monoclinic KTlIn2TeSe3 (C2/c) was studied in r²SCAN+rVV10, where its ρ_calc equals 5.36 g/cm^3, its signed distance to the hull of all other phases (positive above) equals 35 meV/atom and its cohesive energy Ec equals 3.20 eV/atom.

Within DFT (r2SCAN), rhombohedral Cu15O8 (R-3m) is found to have a ρ_calc of 6.14 g/cm^3, a signed distance to the hull of all other phases (positive above) of 51 meV/atom, a cohesive energy Ec of 4.01 eV/atom and a DOS at the Fermi level of 0.43 per eV per atom.